- F1 La1 Te1 [P63/mmc], conduction-band electrons: r2SCAN+SOC Seebeck coefficient at 900 K (doping 1e+18 per cm³) -512 μV/K, Seebeck coefficient at 900 K (doping 1e+19 per cm³) -322 μV/K, Seebeck coefficient at 900 K (doping 1e+20 per cm³) -152 μV/K
- Bi2 F1 In1 S4 [C2/m], holes: HSE06+SOC Seebeck coefficient at 900 K (doping 1e+18 per cm³) 800 μV/K, Seebeck coefficient at 900 K (doping 1e+19 per cm³) 602 μV/K, Seebeck coefficient at 900 K (doping 1e+20 per cm³) 405 μV/K, Seebeck coefficient at 900 K (doping 1e+21 per cm³) 215 μV/K
- Ca4 O1 P1 Sb1 [I4mm], holes: r2SCAN+SOC Seebeck coefficient at 900 K (doping 1e+18 per cm³) 634 μV/K, Seebeck coefficient at 900 K (doping 1e+19 per cm³) 438 μV/K, Seebeck coefficient at 900 K (doping 1e+20 per cm³) 253 μV/K, Seebeck coefficient at 900 K (doping 1e+21 per cm³) 113 μV/K
- O20 Sn7 Ti3 [Cmmm], conduction-band electrons: r2SCAN+SOC Seebeck coefficient at 900 K (doping 1e+18 per cm³) -720 μV/K, Seebeck coefficient at 900 K (doping 1e+19 per cm³) -522 μV/K, Seebeck coefficient at 900 K (doping 1e+20 per cm³) -325 μV/K, Seebeck coefficient at 900 K (doping 1e+21 per cm³) -139 μV/K
- Bi2 F1 O4 Y1 [P4/mmm], holes: HSE06+SOC Seebeck coefficient at 900 K (doping 1e+18 per cm³) 774 μV/K, Seebeck coefficient at 900 K (doping 1e+19 per cm³) 576 μV/K, Seebeck coefficient at 900 K (doping 1e+20 per cm³) 377 μV/K, Seebeck coefficient at 900 K (doping 1e+21 per cm³) 180 μV/K
- In6S7 (hexaindium heptasulfide) [P21/m], conduction-band electrons: HSE06+SOC Seebeck coefficient at 900 K (doping 1e+18 per cm³) -499 μV/K, Seebeck coefficient at 900 K (doping 1e+19 per cm³) -409 μV/K, Seebeck coefficient at 900 K (doping 1e+20 per cm³) -227 μV/K, Seebeck coefficient at 900 K (doping 1e+21 per cm³) -77 μV/K
- Sb2S3 (antimony trisulfide) [P21/m], holes: r2SCAN+SOC (remark: The undoped crystal's own electrons and holes change the coefficient by 10 μV/K or more up to 10¹⁸ per cm³ at 900 K, and the second set's often at heavier doping and lower temperature too. Those values hang on the gap, and on giving electrons and holes the same relaxation time. r2SCAN usually makes a gap too narrow. HSE06 gives these bands a gap of 1.41 eV) Seebeck coefficient at 900 K (doping 1e+18 per cm³) 599 μV/K, Seebeck coefficient at 900 K (doping 1e+19 per cm³) 497 μV/K, Seebeck coefficient at 900 K (doping 1e+20 per cm³) 305 μV/K, Seebeck coefficient at 900 K (doping 1e+21 per cm³) 142 μV/K
- B3 magnesium sulfide, holes: r2SCAN+SOC Seebeck coefficient at 900 K (doping 1e+18 per cm³) 859 μV/K, Seebeck coefficient at 900 K (doping 1e+19 per cm³) 661 μV/K, Seebeck coefficient at 900 K (doping 1e+20 per cm³) 463 μV/K, Seebeck coefficient at 900 K (doping 1e+21 per cm³) 269 μV/K
- In1 O6 Sb1 Ti1 [P-31c], holes: r2SCAN+SOC (remark: The holes are so heavy that they may hop rather than move in bands, which the calculation assumes) Seebeck coefficient at 900 K (doping 1e+18 per cm³) 898 μV/K, Seebeck coefficient at 900 K (doping 1e+19 per cm³) 700 μV/K, Seebeck coefficient at 900 K (doping 1e+20 per cm³) 501 μV/K, Seebeck coefficient at 900 K (doping 1e+21 per cm³) 302 μV/K
- Au1 O2 Rb1 [Cmcm], holes: HSE06+SOC Seebeck coefficient at 900 K (doping 1e+18 per cm³) 833 μV/K, Seebeck coefficient at 900 K (doping 1e+19 per cm³) 634 μV/K, Seebeck coefficient at 900 K (doping 1e+20 per cm³) 436 μV/K, Seebeck coefficient at 900 K (doping 1e+21 per cm³) 239 μV/K
- 1T-TiS2 [P-3m1], electrons: HSE06+SOC Seebeck coefficient at 900 K (doping 1e+18 per cm³) 72 μV/K, Seebeck coefficient at 900 K (doping 1e+19 per cm³) -263 μV/K, Seebeck coefficient at 900 K (doping 1e+20 per cm³) -344 μV/K, Seebeck coefficient at 900 K (doping 1e+21 per cm³) -171 μV/K
- K1 Nd1 Te2 [R-3m], conduction-band electrons: r2SCAN+SOC Seebeck coefficient at 900 K (doping 1e+18 per cm³) -674 μV/K, Seebeck coefficient at 900 K (doping 1e+19 per cm³) -479 μV/K, Seebeck coefficient at 900 K (doping 1e+20 per cm³) -284 μV/K, Seebeck coefficient at 900 K (doping 1e+21 per cm³) -117 μV/K
- B3 O9 Rb1 Zn4 [P2/c], holes: HSE06+SOC Seebeck coefficient at 900 K (doping 1e+18 per cm³) 789 μV/K, Seebeck coefficient at 900 K (doping 1e+19 per cm³) 591 μV/K, Seebeck coefficient at 900 K (doping 1e+20 per cm³) 392 μV/K, Seebeck coefficient at 900 K (doping 1e+21 per cm³) 188 μV/K
- C4H14F5InN2 [Ibam], conduction-band electrons: HSE06+SOC Seebeck coefficient at 900 K (doping 1e+18 per cm³) -684 μV/K, Seebeck coefficient at 900 K (doping 1e+19 per cm³) -486 μV/K, Seebeck coefficient at 900 K (doping 1e+20 per cm³) -289 μV/K, Seebeck coefficient at 900 K (doping 1e+21 per cm³) -105 μV/K
- Bi1 Rh1 Ti1 [F-43m], conduction-band electrons: r2SCAN+SOC (remark: The undoped crystal's own electrons and holes change the coefficient by 10 μV/K or more up to 10¹⁸ per cm³ at 600 K and up to 10¹⁹ at 900 K, and the second set's often at heavier doping and lower temperature too. Those values, of which some even have their sign reversed, hang on the gap, and on giving electrons and holes the same relaxation time) Seebeck coefficient at 900 K (doping 1e+18 per cm³) 166 μV/K, Seebeck coefficient at 900 K (doping 1e+19 per cm³) -390 μV/K, Seebeck coefficient at 900 K (doping 1e+20 per cm³) -485 μV/K, Seebeck coefficient at 900 K (doping 1e+21 per cm³) -296 μV/K
- Ag1 Ge1 P3 Si1 [Cm], conduction-band electrons: HSE06+SOC Seebeck coefficient at 900 K (doping 1e+18 per cm³) -102 μV/K, Seebeck coefficient at 900 K (doping 1e+19 per cm³) -188 μV/K, Seebeck coefficient at 900 K (doping 1e+20 per cm³) -258 μV/K, Seebeck coefficient at 900 K (doping 1e+21 per cm³) -120 μV/K
- Li2PtF6 [P42/mnm], holes: r2SCAN+SOC (remark: The holes are so heavy that they may hop rather than move in bands, which the calculation assumes) Seebeck coefficient at 900 K (doping 1e+18 per cm³) 859 μV/K, Seebeck coefficient at 900 K (doping 1e+19 per cm³) 661 μV/K, Seebeck coefficient at 900 K (doping 1e+20 per cm³) 462 μV/K, Seebeck coefficient at 900 K (doping 1e+21 per cm³) 260 μV/K
- Ga2 S2 Te2 Zn1 [P1], holes: HSE06+SOC Seebeck coefficient at 900 K (doping 1e+18 per cm³) 683 μV/K, Seebeck coefficient at 900 K (doping 1e+19 per cm³) 485 μV/K, Seebeck coefficient at 900 K (doping 1e+20 per cm³) 292 μV/K, Seebeck coefficient at 900 K (doping 1e+21 per cm³) 128 μV/K
- Mg1 Se3 Zn2 [Cc], conduction-band electrons: r2SCAN+SOC Seebeck coefficient at 900 K (doping 1e+18 per cm³) -407 μV/K, Seebeck coefficient at 900 K (doping 1e+19 per cm³) -217 μV/K, Seebeck coefficient at 900 K (doping 1e+20 per cm³) -76 μV/K
- Ba3 Li4 Sn8 [C2/m], holes: HSE06+SOC Seebeck coefficient at 900 K (doping 1e+18 per cm³) -48 μV/K, Seebeck coefficient at 900 K (doping 1e+19 per cm³) -48 μV/K, Seebeck coefficient at 900 K (doping 1e+20 per cm³) -42 μV/K, Seebeck coefficient at 900 K (doping 1e+21 per cm³) 46 μV/K
- Ag1 Al2 Cu1 Se4 [I-42m], conduction-band electrons: HSE06+SOC Seebeck coefficient at 900 K (doping 1e+18 per cm³) -414 μV/K, Seebeck coefficient at 900 K (doping 1e+19 per cm³) -224 μV/K, Seebeck coefficient at 900 K (doping 1e+20 per cm³) -82 μV/K
- ordered Hg0.5Zn0.5Se [P-4m2], holes: HSE06+SOC Seebeck coefficient at 900 K (doping 1e+18 per cm³) 552 μV/K, Seebeck coefficient at 900 K (doping 1e+19 per cm³) 443 μV/K, Seebeck coefficient at 900 K (doping 1e+20 per cm³) 259 μV/K, Seebeck coefficient at 900 K (doping 1e+21 per cm³) 116 μV/K
- ordered GeTe0.8Se0.2 [C2/m], holes: r2SCAN+SOC (remark: The undoped crystal's own electrons and holes change the coefficient by 10 μV/K or more up to 10¹⁸ per cm³ at 300 K, up to 10¹⁹ at 600 K and up to 10²⁰ at 900 K, and the second set's often at heavier doping and lower temperature too. Those values hang on the gap, and on giving electrons and holes the same relaxation time. r2SCAN usually makes a gap too narrow. HSE06 gives these bands a gap of 0.28 eV) Seebeck coefficient at 900 K (doping 1e+18 per cm³) 57 μV/K, Seebeck coefficient at 900 K (doping 1e+19 per cm³) 88 μV/K, Seebeck coefficient at 900 K (doping 1e+20 per cm³) 173 μV/K, Seebeck coefficient at 900 K (doping 1e+21 per cm³) 95 μV/K
- Be1 Cu2 Sn1 Te4 [I-4], holes: r2SCAN+SOC (remark: The undoped crystal's own electrons and holes change the coefficient by 10 μV/K or more up to 10¹⁸ per cm³ at 300 K, up to 10¹⁹ at 600 K and up to 10²⁰ at 900 K, and the second set's often at heavier doping and lower temperature too. Those values, of which some even have their sign reversed, hang on the gap, and on giving electrons and holes the same relaxation time. r2SCAN usually makes a gap too narrow. HSE06 gives these bands a gap of 0.57 eV) Seebeck coefficient at 900 K (doping 1e+18 per cm³) -24 μV/K, Seebeck coefficient at 900 K (doping 1e+19 per cm³) 9 μV/K, Seebeck coefficient at 900 K (doping 1e+20 per cm³) 171 μV/K, Seebeck coefficient at 900 K (doping 1e+21 per cm³) 99 μV/K
- Mg(H2PO4)2·2H2O [P21/c], holes: HSE06+SOC (remark: The holes are so heavy that they may hop rather than move in bands, which the calculation assumes) Seebeck coefficient at 900 K (doping 1e+18 per cm³) 842 μV/K, Seebeck coefficient at 900 K (doping 1e+19 per cm³) 643 μV/K, Seebeck coefficient at 900 K (doping 1e+20 per cm³) 445 μV/K, Seebeck coefficient at 900 K (doping 1e+21 per cm³) 243 μV/K
- SrNbO2N (strontium niobium oxynitride) [Ima2], holes: r2SCAN+SOC Seebeck coefficient at 900 K (doping 1e+18 per cm³) 781 μV/K, Seebeck coefficient at 900 K (doping 1e+19 per cm³) 583 μV/K, Seebeck coefficient at 900 K (doping 1e+20 per cm³) 385 μV/K, Seebeck coefficient at 900 K (doping 1e+21 per cm³) 186 μV/K
- Sr2SiSe2S2 [P21/m], holes: HSE06+SOC Seebeck coefficient at 900 K (doping 1e+18 per cm³) 635 μV/K, Seebeck coefficient at 900 K (doping 1e+19 per cm³) 438 μV/K, Seebeck coefficient at 900 K (doping 1e+20 per cm³) 246 μV/K, Seebeck coefficient at 900 K (doping 1e+21 per cm³) 82 μV/K
- Bi12 O20 Sn1 [I23], holes: r2SCAN+SOC Seebeck coefficient at 900 K (doping 1e+18 per cm³) 766 μV/K, Seebeck coefficient at 900 K (doping 1e+19 per cm³) 568 μV/K, Seebeck coefficient at 900 K (doping 1e+20 per cm³) 370 μV/K, Seebeck coefficient at 900 K (doping 1e+21 per cm³) 181 μV/K
- Sr3Y(BO3)3 (BOYS) [R-3], holes: HSE06+SOC (remark: The holes are so heavy that they may hop rather than move in bands, which the calculation assumes) Seebeck coefficient at 900 K (doping 1e+18 per cm³) 842 μV/K, Seebeck coefficient at 900 K (doping 1e+19 per cm³) 644 μV/K, Seebeck coefficient at 900 K (doping 1e+20 per cm³) 445 μV/K, Seebeck coefficient at 900 K (doping 1e+21 per cm³) 245 μV/K
- SrWN3 [P1], electrons: HSE06+SOC Seebeck coefficient at 900 K (doping 1e+18 per cm³) -714 μV/K, Seebeck coefficient at 900 K (doping 1e+19 per cm³) -516 μV/K, Seebeck coefficient at 900 K (doping 1e+20 per cm³) -319 μV/K, Seebeck coefficient at 900 K (doping 1e+21 per cm³) -126 μV/K
- ordered Cd0.5Zn0.5S [Pna21], holes: HSE06+SOC Seebeck coefficient at 900 K (doping 1e+18 per cm³) 727 μV/K, Seebeck coefficient at 900 K (doping 1e+19 per cm³) 528 μV/K, Seebeck coefficient at 900 K (doping 1e+20 per cm³) 333 μV/K, Seebeck coefficient at 900 K (doping 1e+21 per cm³) 152 μV/K
- CsClO3 [R3m], holes: HSE06+SOC Seebeck coefficient at 900 K (doping 1e+18 per cm³) 798 μV/K, Seebeck coefficient at 900 K (doping 1e+19 per cm³) 599 μV/K, Seebeck coefficient at 900 K (doping 1e+20 per cm³) 401 μV/K, Seebeck coefficient at 900 K (doping 1e+21 per cm³) 206 μV/K